[r2SCAN+rVV10] m-phase ZrO₂ (P21/c) containing yttrium at 6.25% and niobium at 6.25% of all cations, film constrained in plane to the (001) net of the polar phase, biaxially strained by 0%, own lowest-energy orientation, alloy modeled by one Zr₂₈Y₂Nb₂O₆₄ SQS: effective coordination number of Y = 6.8, mean bond length of Y = 2.252 Å, effective coordination number of Zr = 6.7, mean bond length of Zr = 2.141 Å, effective coordination number of Nb = 6.4, mean bond length of Nb = 2.044 Å
[r2SCAN+rVV10] monoclinic (P21/c) ZrO2 with Y on 12.5% of the cation sites and compensating vacancies on 3.12% of the O sites, clamped to the polar phase's (111) plane at +2% biaxial strain, in its own lowest orientation, one quasi-random Zr28Y4O62 cell: effective coordination number of Y = 6.7, mean bond length of Y = 2.284 Å, effective coordination number of Zr = 6.5, mean bond length of Zr = 2.134 Å, effective coordination number of O = 3.3, mean bond length of O = 2.144 Å
[r2SCAN+rVV10] rutile TiO2 with 1 Y for Ti and 1 interstitial H in 8 formula units, lowest arrangement found, stress-free, space group P1 (remark: not checked against measurements): effective coordination number of Y = 6, largest displacement of Y from its ideal site = 0.08 Å, largest displacement of O from its ideal site = 0.32 Å, mean bond length of H = 0.978 Å, shortest bond of H = 0.978 Å, effective coordination number of H = 1
[r2SCAN+rVV10] Y,Si-codoped m-ZrO₂ (P21/c), 12.5% Y and 6.25% Si per cation site, compensating V_O on 3.12% of O sites, fully relaxed Zr₂₆Y₄Si₂O₆₂ supercell, one special quasi-random structure (remark: the monoclinic phase is strongly distorted): effective coordination number of Y = 6.3, mean bond length of Y = 2.258 Å, effective coordination number of Zr = 6.2, mean bond length of Zr = 2.122 Å, effective coordination number of Si = 4.0, mean bond length of Si = 1.664 Å